First-principles data

[LAK + Boltzmann transport with a constant relaxation time] Ni5Ge3 in C2/c, no. 15, crystal structure from r²SCAN, lattice constants ordered c < b < a (remark: the same calculation in r2SCAN missed its lab check on Hall coefficients for a constant mean free path): ordinary Hall coefficient R_0 in the weak-field limit at 295 K, averaged over directions (negative for electron-like carriers) = 0.767 ×10⁻¹⁰ m³/C
[LDA] polar o-Hf0.5Zr0.5O2 with 12.5% of the cations replaced by B and 3.12% of the O sites left vacant as compensation, unstressed, disorder represented by a single Hf14Zr14B4O62 quasirandom cell (remark: not checked against measurements): Hill bulk modulus, B_H = 183 GPa, Hill average of the shear modulus, μ_H = 81 GPa
[PBEsol ΔSCF on r2SCAN+rVV10 geometries] Al2O3(0001) (α phase, clean surface), Cl atom (bonded to B) of intact adsorbed BCl3, coverage = 0.73/nm2 (remark: its lab check passed, but had no case like this; at best metastable, as a reacted form is lower; a bond of the surface opens): Cl 2p3/2 binding energy (referenced to the vacuum level of the adsorbate-free surface, calibrated to one measured line) = 205.04 eV
[r2SCAN] Ge dangling bond bonded to two Si atoms and one Ge atom near the interface between SiO2 and fully relaxed Si0.75Ge0.25(001), 1.4 Å into the Si0.75Ge0.25 from interface 1, total charge 0, reaction: Ge• + H2 → Ge-H + H (remark: one path at one site in one model; the released atom ends up bonded, not free; the reactants have a lower arrangement; only H's modes are counted; the same calculation in HSE06 missed its lab check): zero-point energy contribution to the forward reaction barrier for hydrogen (¹H) = -0.157 eV, ZPE correction to E_a,fwd with D in place of H = -0.111 eV, zero-point energy correction to the reverse barrier for hydrogen = -0.183 eV, zero-point vibrational energy correction to the reverse activation barrier, deuterium isotope = -0.129 eV, zero-point energy correction to the reaction energy, with hydrogen = 0.026 eV, ΔZPE of reaction for D = 0.018 eV
[transition-state theory with Eckart tunneling on ωB97M-V//ωB97X-D3(BJ)] formation of Ti(N(CH3)2)Br3 and SiH3Br from TiBr4 and SiH3N(CH3)2 by gas-phase ligand exchange (remark: not checked against measurements): log₁₀ of the second-order rate constant (cm³ molecule⁻¹ s⁻¹) in the infinite-pressure limit at 100 °C = -22.0, log₁₀ of the second-order rate constant (cm³ molecule⁻¹ s⁻¹) in the infinite-pressure limit at 200 °C = -20.6, log₁₀ of the second-order rate constant (cm³ molecule⁻¹ s⁻¹) in the infinite-pressure limit at 300 °C = -19.7, log₁₀ of the second-order rate constant (cm³ molecule⁻¹ s⁻¹) in the infinite-pressure limit at 400 °C = -19.0
[HSE06 on r2SCAN geometries] amorphous 1:4:1 indium-gallium-zinc oxide, Zn atom (bonded to 4 O; 3.35 Å from the defect) at interstitial H (charge -1; as a hydroxyl; nearest metals Ga at 2.4 Å, In at 2.4 Å, Ga at 2.6 Å, Ga at 2.7 Å and Ga at 3.3 Å) (remark: such values missed their lab check; a learned potential made the glass; metals trap two of the electrons, and in HSE06 such forms are almost never as stable as charge +1; includes a lasting rearrangement of the glass): C_Q(⁶⁷Zn) = 15.6 MHz
[B2GP-PLYP-D3(BJ)//ωB97X-D3(BJ)] the gas-phase dissociative ionization e⁻ + ZrMeF → ZrF + CH3⁺ + 2 e⁻ (remark: not checked against measurements; a ground state's spin is unsure; spin-contaminated): thermodynamic energy threshold E_thr at 0 K = 12.69 eV
[transition-state theory with Eckart tunneling on PBE0-D3(BJ)//ωB97X-D3(BJ)] BCl3 + H2O2 → BCl2OOH + HCl (gas-phase protonolysis) (remark: the same calculation in ωB97M-V missed its lab check on rates): log₁₀ of the second-order rate constant (cm³ molecule⁻¹ s⁻¹) in the infinite-pressure limit at 100 °C = -19.6, log₁₀ of the second-order rate constant (cm³ molecule⁻¹ s⁻¹) in the infinite-pressure limit at 200 °C = -18.4, log₁₀ of the second-order rate constant (cm³ molecule⁻¹ s⁻¹) in the infinite-pressure limit at 300 °C = -17.6, log₁₀ of the second-order rate constant (cm³ molecule⁻¹ s⁻¹) in the infinite-pressure limit at 400 °C = -16.9
[r2SCAN] low-density a-InGaZnO4 model with ρ = 5.53 g·cm⁻³, Ga atom (bonded to 4 O; 3.93 Å from the defect) at an O vacancy holding one H (charge -1; as H on metal; the missing O was bonded to 1 In, 1 Ga and 2 Zn; nearest metals Zn at 1.9 Å, Ga at 1.9 Å, In at 2.3 Å, Zn at 2.4 Å and Ga at 3.5 Å) (remark: such values missed their lab check; a learned potential made the glass; it may ionize in a larger cell; metals trap two of the electrons, and in HSE06 such forms are almost never as stable as charge +1): C_Q(⁷¹Ga) = -14.0 MHz, asymmetry parameter η of the electric field gradient tensor = 0.15
[r2SCAN+rVV10] polar o-Hf0.5Zr0.5O2 with 6.25% of the cations replaced by Ga and 1.56% of the O sites left vacant as compensation, unstressed, disorder represented by a single Hf15Zr15Ga2O63 quasirandom cell: mean static dielectric constant at fixed strain = 24.6, low-frequency dielectric constant along [100], the long axis, at constant strain = 20.2, constant-strain static dielectric constant, b-axis component = 25.2, ε_c at fixed strain (static, polar axis) = 28.3
[r2SCAN] wurtzite AlN alloyed with La at 8.33% of the cation sites, (0001)-oriented film at -3% biaxial strain, single Al44La4N48 special quasirandom structure, monodomain (remark: not checked against measurements): elastic tensor component C11 = 378 GPa, elastic tensor component C12 = 174 GPa, elastic tensor component C13 = 116 GPa, elastic tensor component C33 = 396 GPa, elastic tensor component C44 = 87 GPa
[r2SCAN+rVV10] bare W(110), Ga atom (in C4H10Ga; bonded to 2 C, and to 4 W of the surface) of reacted GaEt3 (split into C4H10Ga (on W) and C2H5 (on W)), coverage 0.88 per nm² (remark: other products may be lower): length of the shortest gallium–carbon bond = 1.99 angstrom, longest Ga–C bond = 2.06 angstrom, distance from Ga to the nearest surface W atom = 2.61 angstrom, maximum Ga–W bond distance to the substrate = 3.02 angstrom, height relative to the topmost heavy atom of the surface before adsorption = 2.1 angstrom
[RPBE//rev-vdW-DF2] Mo(OH)* → MoO* + H* on the Si-terminated tetragonal MoSi2(112) surface: barrier height from the adsorbed reactant to the transition state = 1.32 eV
[ωB97M-V/SMD//B3LYP-D4] first transition state in the aqueous cleavage of the Si-Si bond of SiH2(SiH3)-SiH3 (a cluster model of silicon) by HF2⁻ with NH4⁺, 3 further explicit waters, etchant at 1 mol/L, its parts already together, associative path; at this point: Si-F forms and 2 H transfers: Wiberg bond order between the central Si and the leaving Si = 0.87, q_IAO(central Si) = 0.43 e, net atomic charge of the leaving Si from IAO population analysis = 0.23 e, WBI(Si–F, forming) = 0.21
[r2SCAN] amorphous In-Ga-Zn oxide (In:Ga:Zn = 3:1:1), In atom (bonded to 5 O and 1 H; to 6 O without the defect; 1.84 Å from the defect) at an O vacancy holding one H (charge +1; as H on metal; the missing O was bonded to 2 In and 1 Zn; nearest metals In at 1.8 Å, Zn at 1.9 Å, In at 2.1 Å, In at 3.3 Å and Zn at 3.4 Å) (remark: not checked against measurements; a learned potential made the glass; includes a lasting rearrangement of the glass; without the cell's charged background, about 0.2 eV higher per unit of positive charge; with the core hole its sign may differ): initial-state In 1s core-level binding energy shift relative to the In average in the defect-free film = -0.25 eV, initial-state ΔBE(In 1s) vs. the same atom without the defect = 0.28 eV
[r2SCAN+rVV10] initially bare (-111)-oriented monoclinic ZrO2 with 1.5 × 10¹⁴ S atoms/cm² incorporated in place of O, 1.33 nm² surface cell: vacuum-referenced VBM of the slab's upper half = -7.19 eV, LUMO level of the upper half of the slab relative to vacuum = -3.28 eV
[r2SCAN] 2H-WSe2 in P6_3/mmc, no. 194, Ti_W defect, 2H polytype, at the measured lattice, charge 0, atom: W with 6 Se at 2.51 to 2.53 Å, 3.3 Å from the defect (remark: the ground state's spin is unsure): QTAIM atomic charge of W in the ground state = 1.09 e, shift in the QTAIM atomic charge of W from its value in the defect-free crystal = 0.01 e
[LDA] polar orthorhombic (Pca21) HfO2 with Tb on 12.5% of the cation sites and compensating vacancies on 3.12% of the O sites, stress-free, one quasi-random Hf28Tb4O62 cell (remark: not checked against measurements): average high-frequency dielectric constant ε_∞ = 5.02
[rev-vdW-DF2//r2SCAN+rVV10] H-terminated 4H-SiC(0001) (one H per surface Si atom), reaction Si-H* + MoO2Cl2 → Si-Cl* + MoHO2Cl, 0.98 nm² supercell (remark: r2SCAN+rVV10 missed its lab check on barriers; on the hexagonally stacked one of this polytype's two terraces): activation barrier relative to the adsorbed state = 1.57 eV, apparent activation energy relative to the separated reactants = 1.29 eV
[rev-vdW-DF2//r2SCAN+rVV10] α-AlF3(01-12) at the pentacoordinated surface site, reaction AlBr2* + F* + SiBr4(g) → AlBr3* + SiFBr3(g) at a top Al atom (originally bonded to 5 F), 1.92 nm² surface cell (remark: not checked against measurements; a state may be metastable): energy of reaction for ligand uptake = 1.06 eV
[r2SCAN] monoclinic HfO2, Cu_i–C_O pair, ground-state configuration in each charge state (remark: not checked against measurements): defect relaxation volume for q = 0 = 11.5 Å3
[r2SCAN + Landauer transport] Σ19 (532)[-111] symmetric tilt grain boundary in bcc Ta (remark: this method missed its lab check; may depend on the cell's size): areal resistance = 0.662 fΩ m², mean probability of electron backscattering at the interface = 53.3 %, G/A (Landauer) = 0.8055 ×10¹⁵ S/m²
[detailed balance with unit sticking on rev-vdW-DF2] C2H6 adsorbed on Ni-terminated δ-Ni2Si(100) (axes b < a < c) (remark: this method missed its lab check on binding energies): common logarithm of the desorption rate coefficient k_des in s⁻¹ at 200 °C = 11.1, common logarithm of the desorption rate coefficient k_des in s⁻¹ at 300 °C = 11.6, common logarithm of the desorption rate coefficient k_des in s⁻¹ at 400 °C = 12.0
[RPBE] Al in Fm-3m, no. 225, stretched along [221], otherwise unconstrained: true axial stress σ_t under 15% tensile strain = 5.16 GPa, true axial stress σ_t under 17.5% tensile strain = 4.57 GPa
[PBEsol] wurtzite-structure GaN containing 8.33 at.% zinc and 8.33 at.% silicon relative to total cations, unstressed, disorder represented by a single Ga40Zn4Si4N48 quasirandom cell (remark: not checked against measurements): open-circuit LA velocity along c, v_L^D = 8.00 km s⁻¹
[r2SCAN] Ag in Fm-3m, in shear on (111) along [11-2], other stresses relaxed: Ag–Ag distance for the most elongated Ag–Ag neighbor pair under 0% shear strain = 2.903 angstrom, Ag–Ag distance for the most elongated Ag–Ag neighbor pair under 1.4% shear strain = 2.920 angstrom, Ag–Ag distance for the most elongated Ag–Ag neighbor pair under 3.5% shear strain = 2.946 angstrom, Ag–Ag distance for the most elongated Ag–Ag neighbor pair under 7% shear strain = 2.990 angstrom, Ag–Ag distance for the most elongated Ag–Ag neighbor pair under 10.5% shear strain = 3.037 angstrom, Ag–Ag distance for the most elongated Ag–Ag neighbor pair under 12.2% shear strain = 3.061 angstrom
[r2SCAN+rVV10 with HSE06 band edges] 2H-MoSe2 in P63/mmc, H on Se's site, in the growth that favours it most, with chemical potentials relative to the elements of -0.71 eV for H and -1.13 eV for Se (remark: not checked against measurements): charge-state +1 formation energy (E_F at the VB maximum) = 1.75 eV, charge-state 0 formation energy (E_F at the VB maximum) = 2.13 eV, charge-state -1 formation energy (E_F at the VB maximum) = 2.98 eV, defect formation energy E^f for a mid-gap Fermi level = 2.13 eV
[RPBE ΔSCF on r2SCAN+rVV10 geometries] TiN(111), with a full layer of NH in the places of the next N, C atom (in C6H18HfN3; bonded to 3 H and N; one of 6 alike) of the adsorbed product of the step N-H* + Hf(NMe2)4 → N-Hf(NMe2)3* + HNMe2, coverage 1.08 per nm² (remark: not checked against measurements; an idealized termination; the product may have lower forms; the hole is probably overscreened in this small cell): C 1s core-electron binding energy shift (ΔCEBE) from C attached to 3 H and one N in an isolated Hf(NMe2)4 molecule after adding the work function of the surface without adsorbate = -2.73 eV
[PBEsol (partly with r2SCAN force constants) + T-matrix and Boltzmann transport] C in Fd-3m, Pd on C's site, charge +1, 1 unpaired electron, no free-carrier scattering, 1e20 defects/cm³ (remark: the same calculation in r2SCAN missed its lab check on dopants that give free carriers; leaves out scattering by the defect's spin or reorientation; rough, as its spin state depends on the k-points): lattice thermal conductivity at 300 K with defect scattering from the mass difference only = 541 W/m-K, κ_L (300 K, defect IFC perturbation only) = 447 W/m-K
[ωB97M-V/SMD//B3LYP-D4 with 12 explicit outer waters plus a DLPNO-CCSD(T) correction found without them] complexation equilibrium [Ru(H2O)6]²⁺ + C2H3O2⁻ ⇌ [Ru(C2H3O2)(H2O)5]⁺ + H2O in water, ligand, in any protonation state: acetate (remark: the same calculation in ωB97M-V/SMD missed its lab check; the method's mean absolute error on like measurements is 2.3 log units; a structure keeps a stray imaginary mode): decadic logarithm of the complexation constant at 25 °C = 3.3
[HSE06 + Boltzmann transport with a constant mean free path] MAX-phase AlTi2N, r2SCAN-relaxed structure (remark: not checked against measurements): three-axis average of the transverse orbital MR at a field-mean free path product of 100 T nm = 1.2 %, three-axis average of the transverse orbital MR at a field-mean free path product of 1000 T nm = 35 %, orbital Δρ_∥/ρ_0 averaged over three axes at Bℓ = 100 T·nm = 0.46 %, orbital Δρ_∥/ρ_0 averaged over three axes at Bℓ = 1000 T·nm = 12 %
[transition-state theory on RPBE//r2SCAN+rVV10] otherwise Cl-passivated Si(001)-2×1 surface, reaction H2Se(g) → SeH* + H* (dissociative adsorption) at the two atoms of one dimer (bare Si and bare Si), 2.36 nm² surface cell (remark: r2SCAN+rVV10 missed its lab check on barriers): lg(k/s⁻¹), adsorbed state → TS, at 400 °C = 12.1, lg(k/s⁻¹), adsorbed state → TS, at 600 °C = 12.2, lg(k/s⁻¹), adsorbed state → TS, at 800 °C = 12.3, lg(k/s⁻¹), adsorbed state → TS, at 1000 °C = 12.3